First-principles data

- orthorhombic ordered In₀.₆Al₀.₄Sb(100) surface in Imm2, 6.8 Å thick film: r2SCAN meta-GGA electron affinity χ 4.52 eV